Simulation summary

orthorhombic WP2, (010) surface plane, thickness t = 16.6 Å by LDA -> specific surface energy 1.82 J/m2
MgZnTe2 in Pmc21, (110) surface, 3.9 Å film by LDA -> calculated energy gap 2.42 eV
Mg2SSe in #166, Se_S⁰, 28-atom supercell, elemental reference states by r2SCAN (remark: doubtful: it includes the strain energy of another functional's geometry) -> E_form 0.40 eV
HfZrS2Te2 in #6, As_S (site 2 of 4), 25% As substitution by LDA -> density of states N(E) averaged over approximately E_F ± 0.4 eV 0.310 states/eV per atom